Calculated properties

monteponite (CdO) / r2SCAN / elastic stiffness C11: 223 GPa / elastic stiffness C12: 113 GPa / elastic stiffness C44: 52.5 GPa
Ba3Fe2Ge4O14 in C2 / r²SCAN+U / elastic stiffness C46: -7.3 GPa
lanthanum copper indium selenide (La2CuInSe5) in Pnma / r2SCAN / elastic stiffness C44: 30.7 GPa / elastic stiffness C55: 25.1 GPa / elastic stiffness C66: 34.3 GPa
Pd6ZnAl intermetallic in Cmmm / r2SCAN / elastic stiffness C11: 213 GPa / elastic stiffness C12: 156 GPa / elastic stiffness C13: 136 GPa / elastic stiffness C22: 201 GPa / elastic stiffness C23: 156 GPa / elastic stiffness C33: 214 GPa
AlBiC2Ti4 in P-6m2 / r2SCAN / elastic stiffness C11: 271 GPa / elastic stiffness C12: 92.9 GPa / elastic stiffness C13: 62.3 GPa / elastic stiffness C33: 239 GPa / elastic stiffness C44: 84.9 GPa
CuC4N2H4Cl2 in C2/m / r²SCAN+rVV10 / elastic stiffness C44: 12.4 GPa / elastic stiffness C55: 7.2 GPa / elastic stiffness C66: 10.6 GPa / elastic stiffness C15: -5.0 GPa / elastic stiffness C25: 0.5 GPa / elastic stiffness C35: -1.4 GPa
ScMgAu2 intermetallic in Fm-3m / r2SCAN / elastic stiffness C11: 138 GPa / elastic stiffness C12: 90.5 GPa / elastic stiffness C44: 53.0 GPa
strontium hafnium sulfide (Sr2HfS4) in Pbam / r²SCAN+rVV10 / elastic stiffness C11: 105 GPa / elastic stiffness C12: 46.5 GPa / elastic stiffness C13: 36.1 GPa / elastic stiffness C22: 79.4 GPa / elastic stiffness C23: 41.6 GPa / elastic stiffness C33: 115 GPa
Ca2Pt2In3Ga in Cm / r2SCAN / elastic stiffness C44: 61.1 GPa / elastic stiffness C55: 34.8 GPa / elastic stiffness C66: 30.0 GPa / elastic stiffness C15: -3.7 GPa / elastic stiffness C25: 1.6 GPa / elastic stiffness C35: -3.7 GPa
copper zinc platinum oxide (CuZnPtO4) in Imma / r2SCAN / elastic stiffness C11: 247 GPa / elastic stiffness C12: 114 GPa / elastic stiffness C13: 133 GPa / elastic stiffness C22: 321 GPa / elastic stiffness C23: 134 GPa / elastic stiffness C33: 213 GPa
La4SnSb2 in I-42d / r²SCAN+rVV10 / elastic stiffness C11: 105 GPa / elastic stiffness C12: 31.1 GPa / elastic stiffness C13: 32.9 GPa / elastic stiffness C33: 106 GPa / elastic stiffness C44: 23.7 GPa / elastic stiffness C66: 23.3 GPa
BaCuSeTe2Y in Cmcm / r²SCAN+rVV10 / elastic stiffness C44: 28.2 GPa / elastic stiffness C55: 26.7 GPa / elastic stiffness C66: 38.8 GPa